Calculated properties

a-InGaZnO$_{4}$ (cooling rate 3 K/ps), O atom (neighbours Ga at 1.96 Å (which has 5 O), Zn at 2.04 Å (4 O), In at 2.09 Å (5 O), In at 2.47 Å (6 O)), quenched sample no. 6, free of defects, convolved with a 1 eV broadening function, energies calibrated on the observed peak of ZnO; r²SCAN with half a core hole (remark: not checked against measurements; a learned potential made the glass); O K-edge absorption cross section at the 1st of 3 peaks: 1.10 Mb; O K-edge XAS intensity at the top of peak 2 of 3 (as a cross section): 0.98 Mb; σ$_{peak}$ (O K-edge XAS, peak 3 of 3): 0.80 Mb
cubic Y2O3 (Ia-3), Cu on Y's site, on the Y site with 6 O neighbours at a mean 2.28 Å, net spin 1 μB at charge +1 and 2 μB at charge 0, in a metastable form at charge +1; DD-r²SCAN (remark: may be a broken-symmetry spin state); mass-weighted displacement ΔQ between charge states +1 and 0: 2.88 amu^½ Å; max. atomic displacement, +1/0: 0.19 Å
amorphous GaZnO_x (Ga/Zn = 2/1), O atom (bonded to 3 Ga; 3.37 Å from the defect) at interstitial H (charge -1; as a hydroxyl; nearest metals Ga at 2.4 Å, Zn at 2.7 Å, Ga at 2.7 Å, Ga at 3.0 Å and Zn at 3.1 Å); HSE06 on r²SCAN geometries (remark: such values missed their lab check; a learned potential made the glass; metals trap two of the electrons); ¹⁷O quadrupole coupling constant (C_Q): 5.86 MHz
BMe3 adsorbed on bare monoclinic HfO2(-111), molecular adsorption, coverage 0.76 nm⁻²; r²SCAN+rVV10 (remark: not checked against measurements); adsorption energy E$_{ads}$ (negative = exothermic): -1.38 eV
the gas-phase dissociation Mg(NEtMe)2 → Mg(NEtMe) + NEtMe; PBE0-D3(BJ)//ωB97X-D3(BJ) (remark: not checked against measurements); ΔE$_{diss}$(0 K): 2.78 eV
amorphous InGaZnO_x (In/Ga/Zn molar ratio 4/1/1), O atom (bonded to 2 In and 1 Ga; 3.15 Å from the defect) at an O vacancy holding one H (charge +1; as H on metal; the missing O was bonded to 3 In; nearest metals In at 2.1 Å, In at 2.2 Å, In at 2.9 Å, In at 3.7 Å and In at 3.7 Å); r2SCAN meta-GGA (remark: such values missed their lab check; a learned potential made the glass); ¹⁷O quadrupole coupling constant (C_Q): 4.03 MHz; EFG tensor asymmetry: 0.86
amorphous InZnO_x (In/Zn = 2/1), O atom (bonded to 4 In; 3.25 Å from the defect) at interstitial H (charge +1; as a hydroxyl; nearest metals Zn at 2.4 Å, In at 2.6 Å, Zn at 2.8 Å, In at 2.9 Å and In at 2.9 Å); r2SCAN meta-GGA (remark: not checked against measurements; a learned potential made the glass; without the cell's charged background, about 0.2 eV higher per unit of positive charge; with the core hole its sign may differ); O 1s XPS binding energy shift (initial-state approximation) referenced to the mean of all O sites in the defect-free film: 0.22 eV; defect-induced initial-state shift in the O 1s binding energy of the same atom: 0.24 eV
gaseous SiCl2(OEt), name: dichloro(ethoxo)silicon; G0W0@ωB97X-D3(BJ)//ωB97X-D3(BJ) (remark: not checked against measurements); binding energy of occupied level 1 counted down from the HOMO, degenerate levels counted once: 8.8 eV; binding energy of occupied level 2 counted down from the HOMO, degenerate levels counted once: 11.7 eV; binding energy of occupied level 3 counted down from the HOMO, degenerate levels counted once: 11.8 eV; binding energy of occupied level 4 counted down from the HOMO, degenerate levels counted once: 12.1 eV; binding energy of occupied level 5 counted down from the HOMO, degenerate levels counted once: 12.4 eV; binding energy of occupied level 6 counted down from the HOMO, degenerate levels counted once: 12.7 eV
Nb(110) (clean surface), ordered monolayer of the amine C8H19N (R-NH2 → RNH2*, R = octyl), 3.72 molecules/nm², 2 per cell; rev-vdW-DF2 (remark: this kind of calculation missed its lab check; such tilts were far too large); avg. tail tilt vs. surface normal: 50.5 degrees
SiO$_{2}$(101) (α-cristobalite), 4.9 nm⁻² single silanols + 2.5 nm⁻² added HF, one impact of a neutral 50 eV Ar atom, 0° off-normal, 0 K slab, initial line of flight 1.30 Å from O (z = 1.1 Å) and 0.26 Å from Si (z = 2.1 Å), depth z positive into the slab from the outermost host atom; r²SCAN molecular dynamics (remark: one trajectory, not a mean); instantaneous depth of the bombarding particle 26.2 fs into the trajectory: 0.32 Å; instantaneous depth of the bombarding particle 32.1 fs into the trajectory: 0.93 Å; instantaneous depth of the bombarding particle 50.3 fs into the trajectory: 0.94 Å; instantaneous depth of the bombarding particle 128.3 fs into the trajectory: -0.39 Å; instantaneous depth of the bombarding particle 208.8 fs into the trajectory: -1.85 Å; instantaneous depth of the bombarding particle 262.2 fs into the trajectory: -2.85 Å
Li interstitial in a-GeS$_{2}$, Fermi level at the middle of the band gap; r²SCAN+rVV10 on r²SCAN geometries (remark: not checked against measurements; a learned potential made the glass; the cell was lower at charge 0, which isn't counted; the guest binds to a flaw of the glass in some cells); lowest-energy charge state: 1 e
wurtzite GaN with Zn on 4.17% of the cation sites and Sn on 4.17% of the cation sites, stress-free, one quasi-random Ga44Zn2Sn2N48 cell, uniform polarization reversal through the layered hexagonal structure; HSE06 on r²SCAN+rVV10 geometries (remark: not checked against measurements); ferroelectric switching barrier: 462.8 meV per formula unit
InF3(01-12), reaction In* + 3 F* + 2 CH3SH(g) → In vacancy + InF(SCH3)2(g) + 2 HF(g) at a top In atom (originally bonded to 6 F), 1.17 nm² cell; rev-vdW-DF2//r²SCAN+rVV10 (remark: r2SCAN+rVV10 missed its lab check on which materials etch); overall reaction energy per removed atom: 3.42 eV
Ag diffusion along the Σ5 (310)[001] symmetric tilt grain boundary in bcc Mo; RPBE (remark: the same calculation in r2SCAN missed its lab check); relative energy of substitutional Ag, referenced to the most stable Ag state there: 0.00 eV; Ag interstitial(cy) energy relative to the Ag ground-state configuration there: 1.73 eV
amorphous InGaZnO_x (In/Ga/Zn molar ratio 5/1/3), Ga atom (bonded to 4 O; 2.94 Å from the defect) at interstitial H (charge -1; as H on metal; nearest metals In at 1.8 Å, In at 1.9 Å, Zn at 2.8 Å, Ga at 2.9 Å and Zn at 3.2 Å); r2SCAN meta-GGA (remark: not checked against measurements; a learned potential made the glass; usually not the lowest form at this charge; without the cell's charged background, about 0.2 eV higher per unit of positive charge; with the core hole its sign may differ); Ga 1s XPS binding energy shift (initial-state approximation) referenced to the mean of all Ga sites in the defect-free film: -0.20 eV; defect-induced initial-state shift in the Ga 1s binding energy of the same atom: 0.22 eV
Ga dangling bond back-bonded to three N atoms near the interface of Si$_{3}$N$_{4}$ on the polar faces of Al$_{0.25}$Ga$_{0.75}$N, 0.6 Å into the Al0.25Ga0.75N from interface 1, the metal face, (0001), of Al0.25Ga0.75N against Si3N4, total charge 0, reaction: Ga-H → bare Ga + H on a nearby anion; HISS (remark: one path at one site in one model; the products have a lower arrangement; not checked against measurements); ΔE$_{rxn}$: 1.87 eV
otherwise H-passivated (111) surface of Si, band of the Si-H stretch of SiH bonded to three Si (2 modes per cell) beside the reacting site before the step B2H6(g) → BH3* + BH3(g) (at two neighbouring top atoms (bare Si and bare Si)), 1.2 nm² supercell; rev-vdW-DF2 (remark: not checked against measurements); infrared band strength per cell for out-of-plane polarisation: 27 km/mol
HfSiO$_{4}$ (#141), nitrogen–fluorine defect pair (N$_{O}$–F$_{O}$), most stable configuration of each charge state; HSE06 hybrid DFT (remark: the pair may not be bound; its two charges lie on unlike sites or axes; not checked against measurements); charge-state transition level (2+/1+) referenced to the VBM: 1.06 eV; pressure coefficient of ε(+2/+1) − E$_{V}$: 0 meV/GPa; pressure coefficient of E$_{C}$ − ε(+2/+1): 24 meV/GPa
wurtzite GaN (P63mc), B on Ga's site next to Sc on Ga's site, charge 0, atom: N with 1 B at 1.61 Å, 2 Ga at 1.98 Å and 1 Sc at 2.10 Å, 1.6 Å from the defect; HSE06 ΔSCF on r²SCAN geometries (remark: such values missed their lab check); N 1s core-level binding energy shift from the defect-free crystal: -0.25 eV
gaseous InMe3(PH3), name: trimethyl(phosphine)indium; G0W0@ωB97X-D3(BJ)//ωB97X-D3(BJ); binding energy of occupied level 1 counted down from the HOMO, degenerate levels counted once: 8.8 eV
vacancy on the Si site near the interface of the ZrO$_{2}$/SiO$_{2}$ layers on Si(001), in Si, 7.2 Å from interface 1 (upper Si(001) face in contact with SiO$_{2}$), site coordinated by 4 Si; TASK (remark: one site in one model; a nearby site is lower; a lower state of another sort isn't counted; the defect moves or rebonds away from this site; not converged with the cell's size; the same calculation in HSE06 missed its lab check); Hubbard U of the defect level, U_eff, with q = -1 as the middle charge state: 0.44 eV
MoP (#187), suspended (11$\bar{2}$0)-oriented film, 0.65 nm in thickness,, slab of 4 atomic layers, ordered F adlayer (5.6 atoms/nm²) on the top surface, 300 K, transport along [1$\bar{1}$00]; r2SCAN meta-GGA (remark: not checked against measurements; very sensitive to the Fermi level); width-normalized ballistic conductance at ΔE$_{F}$ = -0.2 eV: 2.36 G₀/nm; width-normalized ballistic conductance at ΔE$_{F}$ = -0.1 eV: 2.02 G₀/nm; width-normalized ballistic conductance at ΔE$_{F}$ = +0.1 eV: 0.811 G₀/nm; width-normalized ballistic conductance at ΔE$_{F}$ = +0.2 eV: 1.30 G₀/nm
clean hexagonal 4H-SiC(11$\bar{2}$0), Ga atom (in C2H6Ga; bonded to 2 C, and to C of the surface) of reacted GaMe3 (split into C2H6Ga (on C) and CH3 (on Si)), adsorption density 0.93 nm⁻²; r²SCAN on r²SCAN+rVV10 geometries (remark: other products may be lower); Ga Bader charge (ground state): 1.21 e; net Bader charge of the core-ionized gallium atom, core-hole charge included: 1.37 e; Bader electrons gained by the adsorbate upon core-hole creation (overestimates the charge transfer): 0.47
elementary step CH$_{3}$OH* → CH$_{3}$* + OH* over Al/Cu-terminated CuAl$_{2}$(101) (θ phase); harmonic transition-state theory on rev-vdW-DF2 (remark: this method missed its lab check on barriers); 200 °C forward rate constant, log10(k/s⁻¹): 1.5; 300 °C forward rate constant, log10(k/s⁻¹): 3.5; 400 °C forward rate constant, log10(k/s⁻¹): 4.9; log10 of the reverse rate coefficient in s⁻¹ per surface site at 300 °C, for unit coverages of the reacting species: -9.5; log10 of the reactive uptake coefficient per gas-surface collision at T = 300 °C: -6.5